DFT results

With DFT (r2SCAN), we obtain for rhombohedral AlF₃ a shear modulus of elasticity of 70 GPa and a Young's modulus of 140 GPa. With r2SCAN+rVV10, we obtain for LiW₂O₄Br₅ (P-1) a shear modulus of elasticity of 9 GPa and a Young's modulus of 23 GPa. With DFT (r2SCAN), we obtain for GaAlSe₂Br₂ (Pm) a shear modulus of elasticity of 10 GPa and a Young's modulus of 24 GPa. With r2SCAN+D4, we obtain for TiTa2 (P-3m1) a shear modulus of elasticity of 53 GPa and a Young's modulus of 143 GPa.